gordonite (MgAl2(PO4)2(OH)2·8H2O) by r²SCAN => ε(0) 6